First-principles data

[r2SCAN+rVV10] Ir grown pseudomorphically on Os(0001), 2 monolayers: electron work function = 5.60 eV, d_min(first layer–Os_sub) = 2.68 Å, Bader charge per atom in the first layer = -0.01 e, absolute Hirshfeld spin moment per atom of the top layer = 0.00 μB, d-band center (ε_d) of the topmost layer relative to E_F = -2.13 eV
[rev-vdW-DF2] adsorbed layer of F atoms on Ir(111), 1.03 nm² cell: work function of the adsorbate-covered surface at 7.8 per nm² = 7.64 eV, adsorbate Bader charge, averaged over the adlayer, at 7.8 adsorbates/nm² = -0.48 e, work function of the adsorbate-covered surface at 9.7 per nm² = 8.00 eV, adsorbate Bader charge, averaged over the adlayer, at 9.7 adsorbates/nm² = -0.46 e, work function of the adsorbate-covered surface at 11.6 per nm² = 8.29 eV, adsorbate Bader charge, averaged over the adlayer, at 11.6 adsorbates/nm² = -0.45 e
[r2SCAN+rVV10] clean C54-TiSi₂(001), inhibitor layer of trimethoxy(propyl)silane (bound by Si(nPr)(OMe)3 → SiC5H13O2* + CH3O*), 1.57 nm² cell, 0.6 molecules per nm² (remark: sensitive to the site; the slab has a lower form): workfunction = 2.89 eV
[rev-vdW-DF2//r2SCAN+rVV10] NiAl(110) slab, initially bare, with Br surface coverage of 13.0 atoms per square nanometre, 0.92 nm² cell (remark: a rebuilt layer, which a real surface needn't reach; r2SCAN+rVV10 missed its lab check on level shifts): electron work function = 6.09 eV, work function shift with respect to the unmodified surface = 1.20 eV
[r2SCAN+rVV10] H/W(110) with 1.2 H atoms nm⁻² adsorbed on the originally clean surface, 0.85 nm² cell (remark: this method missed its lab check on level shifts): electron work function = 4.91 eV, work function shift with respect to the unmodified surface = -0.03 eV
[RPBE on rescaled r2SCAN geometries] Ag (space group Fm-3m), free-standing 3.08 nm thick (111) film, 13 atomic layers (remark: this method missed its lab check on elements' work functions): Φ = 4.17 eV
[r2SCAN+rVV10] clean Pt(111) surface, full inhibitor layer of (dimethylamino)trimethylsilane (bound by SiMe3(NMe2) → SiC5H14N* + ½ H2), 1.67 nm² cell, 1.8 molecules per nm²: workfunction = 3.60 eV
[RPBE//r2SCAN+rVV10] initially bare Al(110), after adsorbing 6.7 I per nm², 0.90 nm² cell (remark: r2SCAN+rVV10 missed its lab check on level shifts): electron work function = 4.62 eV, work function shift with respect to the unmodified surface = 0.59 eV
[r2SCAN+rVV10] pseudomorphic Rh overlayer on bare TiN(111)-Ti, 2 monolayers (remark: the slab's magnetism may be an artefact): electron work function = 4.77 eV, d_min(first layer–Ti_sub) = 2.63 Å, Bader charge per atom in the first layer = -0.62 e, absolute Hirshfeld spin moment per atom of the top layer = 1.34 μB, d-band center (ε_d) of the topmost layer relative to E_F = -1.52 eV
[rev-vdW-DF2] ruthenium (101̄1) surface with adsorbed C₆H₆, 0.93 nm² cell: work function of the adsorbate-covered surface at 1.1 per nm² = 4.23 eV, adsorbate Bader charge, averaged over the adlayer, at 1.1 adsorbates/nm² = -0.53 e, work function of the adsorbate-covered surface at 2.2 per nm² = 3.78 eV, adsorbate Bader charge, averaged over the adlayer, at 2.2 adsorbates/nm² = -0.55 e, work function of the adsorbate-covered surface at 3.2 per nm² = 3.55 eV, adsorbate Bader charge, averaged over the adlayer, at 3.2 adsorbates/nm² = -0.57 e
[RPBE on rescaled r2SCAN geometries] cubic cobalt disilicide (CoSi₂) (space group Fm3̄m, No. 225), free-standing wire, 0.85 nm across and running along [100],, 24 atoms per repeat, as Co8Si16 (remark: this method missed its lab check on elements' work functions): Φ = 4.55 eV
[RPBE on rescaled r2SCAN geometries] CoSi (space group P213), free-standing 0.66 nm thick (100) film, 12 atomic layers, both faces Co/Si-terminated and cut 0.87 Å above the next Co/Si layer, with 5.2 F atoms/nm² adsorbed in an ordered layer on the top face (remark: this method missed its lab check on elements' work functions): average work function of the top and bottom surfaces = 5.18 eV
[RPBE on rescaled r2SCAN geometries] tetragonal tantalum arsenide (TaAs) (space group I4₁md, No. 109), free-standing wire, 0.8 nm across and running along [110],, 14 atoms per repeat, as Ta7As7 (remark: this method missed its lab check on elements' work functions; partly reconstructed from the ideal cut): Φ = 4.37 eV
[r2SCAN+rVV10] pseudomorphic Os on Rh(100), 1 monolayer: electron work function = 5.61 eV, d_min(first layer–Rh_sub) = 2.60 Å, Bader charge per atom in the first layer = 0.03 e, absolute Hirshfeld spin moment per atom of the top layer = 0.00 μB, d-band center (ε_d) of the topmost layer relative to E_F = -1.63 eV
[RPBE//r2SCAN+rVV10] initially bare Cu(110), after adsorbing 11.2 H per nm², 0.72 nm² cell (remark: r2SCAN+rVV10 missed its lab check on level shifts): electron work function = 4.99 eV, work function shift with respect to the unmodified surface = 0.69 eV
[DFT (r2SCAN)] tetragonal copper dialuminide (CuAl₂) (space group I4/mcm, No. 140), free-standing (110) slab, 0.57 nm thick,, 5 atomic layers, both faces Al-terminated and cut 1.35 Å above the next Al layer, with 4.9 Cl atoms/nm² adsorbed in an ordered layer on the top face (remark: this method missed its lab check on elements' work functions): average work function of the top and bottom surfaces = 4.46 eV
[PBEsol on rescaled r2SCAN geometries] cubic zirconium nitride (ZrN) (space group Fm3̄m, No. 225), free-standing (111) slab, 1.19 nm thick,, 9 atomic layers, both faces Zr-terminated (remark: this method missed its lab check on elements' work functions): Φ = 4.37 eV
[DFT (r2SCAN)] NbAs (space group I41md), free-standing 1.77 nm thick (001) film, 12 atomic layers, unlike faces with the top one Nb-terminated (remark: this method missed its lab check on elements' work functions; magnetic here, unlike the bulk, perhaps spuriously): average work function of the top and bottom surfaces = 4.44 eV
[rev-vdW-DF2] an adlayer of NH on Al/Co-terminated CoAl(110), 0.91 nm² cell (remark: the program warned about an electronic state): work function of the adsorbate-covered surface at 11.0 per nm² = 3.17 eV, adsorbate Bader charge, averaged over the adlayer, at 11.0 adsorbates/nm² = -1.20 e
[r2SCAN+rVV10] V grown pseudomorphically on Fe(100), 3 monolayers (remark: the program warned about an electronic state): electron work function = 3.62 eV, d_min(first layer–Fe_sub) = 2.47 Å, Bader charge per atom in the first layer = 0.43 e, absolute Hirshfeld spin moment per atom of the top layer = 1.53 μB, d-band center (ε_d) of the topmost layer relative to E_F = 0.78 eV
[rev-vdW-DF2] Al₃Ti(110)-Al surface carrying an atomic N adlayer, 1.4 nm² cell: work function of the adsorbate-covered surface at 0.7 per nm² = 4.26 eV, adsorbate Bader charge, averaged over the adlayer, at 0.7 adsorbates/nm² = -2.00 e
[PBEsol on rescaled r2SCAN geometries] cubic tantalum (Ta) (space group Im3̄m, No. 229), free-standing (110) slab, 0.23 nm thick,, 1 atomic layer (remark: this method missed its lab check on elements' work functions): Φ = 4.89 eV
[rev-vdW-DF2] OH/RhSi(011) adlayer system with Si termination (MnP-type, b < a < c), 1.58 nm² cell (remark: the surface itself rearranges): work function of the adsorbate-covered surface at 11.4 per nm² = 5.04 eV, adsorbate Bader charge, averaged over the adlayer, at 11.4 adsorbates/nm² = -0.75 e
[r2SCAN+rVV10] epitaxial Pb film lattice-matched in plane to the bare TaC(100) substrate, 1 monolayer: electron work function = 3.94 eV, d_min(first layer–C_sub) = 3.15 Å, Bader charge per atom in the first layer = 0.04 e, absolute Hirshfeld spin moment per atom of the top layer = 0.00 μB
[rev-vdW-DF2] RuAl(100)-Al surface carrying an atomic N adlayer, 1.07 nm² cell (remark: lies above a mixture of thinner and denser layers in rev-vdW-DF2): work function of the adsorbate-covered surface at 9.3 per nm² = 4.29 eV, adsorbate Bader charge, averaged over the adlayer, at 9.3 adsorbates/nm² = -2.00 e
[PBEsol on rescaled r2SCAN geometries] cubic rhodium metal (Rh) (space group Fm3̄m, No. 225), free-standing wire, 0.83 nm across and running along [100],, 15 atoms per repeat (remark: this method missed its lab check on elements' work functions): Φ = 4.64 eV
[rev-vdW-DF2] adlayer of EtCp on Co(0001), 1.33 nm² cell: work function of the adsorbate-covered surface at 0.8 per nm² = 4.40 eV, adsorbate Bader charge, averaged over the adlayer, at 0.8 adsorbates/nm² = -0.45 e, work function of the adsorbate-covered surface at 1.5 per nm² = 3.90 eV, adsorbate Bader charge, averaged over the adlayer, at 1.5 adsorbates/nm² = -0.52 e, work function of the adsorbate-covered surface at 2.3 per nm² = 3.58 eV, adsorbate Bader charge, averaged over the adlayer, at 2.3 adsorbates/nm² = -0.59 e
[rev-vdW-DF2] CH₃O adlayer on the Mo/N-terminated β-Mo₂N(001) surface, 1.08 nm² cell: work function of the adsorbate-covered surface at 0.9 per nm² = 4.07 eV, adsorbate Bader charge, averaged over the adlayer, at 0.9 adsorbates/nm² = -0.55 e, work function of the adsorbate-covered surface at 2.8 per nm² = 3.61 eV, adsorbate Bader charge, averaged over the adlayer, at 2.8 adsorbates/nm² = -0.61 e, work function of the adsorbate-covered surface at 4.6 per nm² = 3.37 eV, adsorbate Bader charge, averaged over the adlayer, at 4.6 adsorbates/nm² = -0.62 e
[rev-vdW-DF2] adsorbed layer of B atoms on Ni(111), 0.85 nm² cell (remark: the surface itself rearranges; at best metastable in rev-vdW-DF2; may be far too high, as forms that rebuild the surface were set aside; the thin slab's top layer has slid): work function of the adsorbate-covered surface at 11.8 per nm² = 5.14 eV, adsorbate Bader charge, averaged over the adlayer, at 11.8 adsorbates/nm² = -0.06 e, work function of the adsorbate-covered surface at 14.2 per nm² = 5.29 eV, adsorbate Bader charge, averaged over the adlayer, at 14.2 adsorbates/nm² = -0.09 e
[RPBE on rescaled r2SCAN geometries] RhAl (space group Pm-3m), free-standing 1.84 nm diameter [100] nanowire, 60 atoms per repeat, as Al30Rh30 (remark: this method missed its lab check on elements' work functions): Φ = 4.07 eV
[r2SCAN+rVV10] pseudomorphic Pd on single-layer MoS₂, 1 monolayer: electron work function = 4.87 eV, d_min(first layer–S_sub) = 2.42 Å, Bader charge per atom in the first layer = 0.09 e, absolute Hirshfeld spin moment per atom of the top layer = 0.00 μB, d-band center (ε_d) of the topmost layer relative to E_F = -2.12 eV
[r2SCAN+rVV10] epitaxial Ru film lattice-matched in plane to the bare MgO(100) substrate, 1 monolayer: electron work function = 4.89 eV, d_min(first layer–O_sub) = 2.31 Å, Bader charge per atom in the first layer = -0.10 e, absolute Hirshfeld spin moment per atom of the top layer = 2.58 μB, d-band center (ε_d) of the topmost layer relative to E_F = -0.89 eV